{"compound": "InSb3Te6", "space_group": "Cm", "method": "PBE+D3(BJ)", "volume [Å³ per atom]": 31}
{"compound": "BaTl2", "space_group": "No. 194", "system": "(10-10) surface plane, 13.6 Å thick layer", "method": "GGA-PBEsol", "work function [eV]": 4.0}
{"compound": "NaY2ScS4", "space_group": "No. 12", "system": "(010) surface plane, 7.7 Å thick layer", "method": "GGA-PBE", "mean distance to the nearest neighbour [Å]": 2.634, "distance between the film's outermost nuclei [Å]": 6.004, "shortest distance between two atoms [Å]": 2.515}
{"compound": "NaMo3Se3", "space_group": "No. 176", "system": "(0001) surface plane, 9.0 Å thick layer", "method": "SevenNet-0+D3(BJ) (machine-learned potential)", "surface energy [J/m²]": 1.2}
{"compound": "Ge2SiN4", "space_group": "No. 11", "system": "C_N defect (site 3 of 4), site fraction 1/16", "method": "PBEsol+D3(BJ)", "remark": "doubtful: it includes the strain energy of another functional's geometry", "substitution energy [eV]": 3.6}
{"compound": "HfSiC2", "space_group": "No. 156", "system": "C_Si^{×} defect (site 2 of 3), calculated in a cell of 36 atoms", "method": "GGA-PBE", "mean outward shift of the defect site's first shell of neighbours [Å]": -0.223, "largest shift of a host atom [Å]": 0.290}
{"compound": "Si9C", "space_group": "R3m", "system": "neutral Si vacancy (site 8 of 9), 40-atom cell", "method": "GGA-PBE", "density of states within about 0.4 eV of the Fermi level [states/eV per atom]": 0.155}
{"compound": "B27 titanium monosilicide", "system": "O_i^{×} defect, Si-rich case, periodic cell with 32 atoms", "method": "LDA", "remark": "doubtful: it includes the strain energy of another functional's geometry", "formation energy [eV]": -2.0}
{"compound": "Hf2ZrTi2N5", "space_group": "No. 12", "system": "Sn_Ti defect, site fraction 1/6", "method": "r2SCAN+D3(BJ)-ATM+SOC", "remark": "doubtful: it includes the strain energy of another functional's geometry", "substitution energy [eV]": 6.3}
{"compound": "B2 PtAl", "space_group": "No. 221", "system": "(110) surface plane, 13.0 Å thick layer", "method": "GGA-PBEsol", "density of states within about 0.2 eV of the Fermi level [states/eV per atom]": 0.354}
{"compound": "CoMnP2", "space_group": "No. 31", "system": "(010) surface plane, 10.2 Å thick layer", "method": "GGA-PBEsol", "remark": "doubtful", "work function [eV]": 4.9}
{"compound": "Al8As7Sb", "space_group": "C2", "system": "Pb substituting for Al (site 2 of 4), 1 in 16", "method": "optB88-vdW", "remark": "doubtful: the moment doesn't fit the electron count, so bands are partly filled on this k-mesh", "net spin moment of the cell [μB]": 0.554, "largest spin moment on one atom [μB]": 0.054}
{"compound": "wurtzite indium(III) phosphide", "system": "(10-10) surface plane, 14.2 Å thick layer", "experimental value": "InP (cubic, F-43m): electron affinity 4.4 eV", "method": "HSE06@PBE", "electron affinity [eV]": 3.8}
{"compound": "SrCaTiRuO6", "space_group": "No. 47", "method": "GGA-PBEsol", "formation energy [eV per atom]": -2.6}
{"compound": "CdHgAsI", "space_group": "No. 160", "system": "(11-20) surface plane, 4.4 Å thick layer", "method": "LDA", "mean distance to the nearest neighbour [Å]": 2.588, "distance between the film's outermost nuclei [Å]": 3.219, "shortest distance between two atoms [Å]": 2.515}
{"compound": "Nb (niobium metal)", "space_group": "No. 139", "system": "N_i^{×} defect, in-plane strain: +1.5% biaxial, plane: (001), cell size: 32 atoms, μi = μi(pure element)", "method": "PET-OMat-S (machine-learned potential)", "formation energy [eV]": -2.2}
{"compound": "CrFeB4", "space_group": "No. 187", "method": "LDA", "density of states within about 0.4 eV of the Fermi level [states/eV per atom]": 0.473}
{"compound": "TiOBr (titanium oxybromide)", "space_group": "No. 59", "system": "nanosheet, 2-layer-thick film", "method": "LDA", "work function [eV]": 5.1}
{"compound": "GaP (gallium(III) phosphide)", "system": "slab model of the (110) surface, t ≈ 10 Å, outermost P atoms replaced with As", "method": "PBE+D3(BJ)", "calculated band gap [eV]": 0.8}
{"compound": "monoclinic hafnium dioxide", "system": "V_Hf^{×} defect, calculated in a cell of 24 atoms", "method": "GGA-PBE", "remark": "doubtful: the moment doesn't fit the electron count, so bands are partly filled on this k-mesh", "net spin moment of the cell [μB]": 2.134, "largest spin moment on one atom [μB]": 0.669}
{"compound": "SrCa5Nb2O8", "space_group": "No. 139", "method": "r²SCAN", "volume [Å³ per atom]": 13}
{"compound": "HgMg4ZnS4Se2", "space_group": "No. 8", "system": "N_S defect (site 1 of 4), site fraction 1/8", "method": "r²SCAN", "lattice constant a [Å]": 21.33, "lattice constant b [Å]": 3.891, "lattice constant c [Å]": 6.549, "mean distance from the doped site to its 4 nearest neighbours [Å]": 2.008, "change in volume per atom [%]": -4.756}
{"compound": "C (carbon)", "system": "nanosheet", "method": "r²SCAN", "work function [eV]": 4.3}
{"compound": "fcc gold", "system": "V_Au^{×} defect, calculated in a cell of 27 atoms", "method": "GGA-PBEsol", "mean outward shift of the defect site's first shell of neighbours [Å]": -0.049, "largest shift of a host atom [Å]": 0.049}